Simulation summary

Tb4ZrAl15 (R-3m); r2SCAN; resistivity ρ at 300 K 22.1 uOhm cm
tetragonal Pd5TlTe2 (No. 139); r2SCAN; resistivity ρ at 300 K 45.5 uOhm cm
orthorhombic AlZr6N4 (No. 63); r2SCAN; resistivity ρ at 300 K 66.8 uOhm cm
DyAuAl (Pnma); r2SCAN; resistivity ρ at 300 K 43.9 uOhm cm